First-principles data

At the DFT-PBE level, N2WZr (P-6) (-0.5% biaxial strain in the (10-10) plane) shows a lattice constant c of 5.850 Å, a density of 10.66 g/cm³, a mean distance to the nearest neighbour of 2.103 Å, a shortest distance from N to its first shell of neighbours of 2.009 Å, a longest distance from N to its first shell of neighbours of 2.260 Å and a strain normal to the (10-10) plane of 0.375 %.
At the DFT-PBEsol level, GeS2SiZr2 (P-4m2) (+1.6% biaxial strain in the (001) plane) shows a lattice constant a of 3.617 Å, a lattice constant c of 7.923 Å, a density of 5.564 g/cm³, a mean distance to the nearest neighbour of 2.644 Å, a shortest distance from Ge to its first shell of neighbours of 2.558 Å and a longest distance from Ge to its first shell of neighbours of 2.830 Å.
According to DFT-PBE, BiPt6Sb (I4mm) has a formation energy of -0.11 eV per atom.
According to GFN1-xTB (tight binding), B2NP (Cm) has a volume of 8.9 Å³ per atom.
At the DFT (LDA) level, O8Ti3Zr (Cmmm) (+1.5% shear strain between [100] and [010]) (remark: without LO-TO splitting) shows a highest zone-center phonon frequency of 811 cm⁻¹.
According to DFT-PBEsol, CaF2-type CoSi2 (+0.5% uniaxial strain along [111]) has a density of states within about 0.2 eV of the Fermi level of 0.338 states/eV per atom, a mean Fermi velocity of 7.595 10⁵ m/s, an energy relative to the unstrained cell of 0.258 meV/atom and a uniaxial stress, positive in tension of 1.296 GPa.
According to DFT-PBE, FeNiO2 (C2/m) (remark: doubtful: it includes the strain energy of another functional's geometry) has a formation energy of -0.70 eV per atom.
At the DFT (LDA) level, LaLuN2 (P4/mmm) shows a lattice constant a of 3.513 Å, a lattice constant c of 4.978 Å, a density of 9.242 g/cm³ and a mean distance to the nearest neighbour of 2.484 Å.
At the DFT (LDA) level, S3Se5Sn4 (Cm) shows a calculated smallest direct gap of 0.258 eV.
According to SevenNet-l3i5 (machine-learned potential), TiSiO4 (R-3m) (at 2 GPa) has a volume of 20.2 Å³ per atom.
At the DFT-PBE level, Na2La2O3Se (Imm2) shows a formation energy of -2.37 eV per atom.
According to DFT-PBE, GeSeSn2Te2 (P3m1) has a calculated smallest direct gap of 0.372 eV.
At the PET-MAD-S 1.6 (machine-learned potential) level, As2In4NP (R3m) (remark: without LO-TO splitting) shows a highest zone-center phonon frequency of 516 cm⁻¹.
According to DFT-PBEsol, O8SiSn3 (Immm) (+1.5% biaxial strain in the (001) plane) has a mean electron effective mass of 0.20 electron masses.
At the EAM (force field) level, Co5FePd2 (P3m1) shows an elastic constant C44 of 51.76 GPa.
According to DFT (LDA), a 2D slab of Se4SnZr has a density of states within about 0.2 eV of the Fermi level of 0.227 states/eV per atom.